Computed values

When an extra Rh atom in amorphous HfAl2O5 (charge +1, mean over cells' lowest sites) is calculated with r²SCAN (remark: this method missed its lab check; a learned potential made the glass), the shortest Rh–X distance (X = any atom) is 2.05 Å.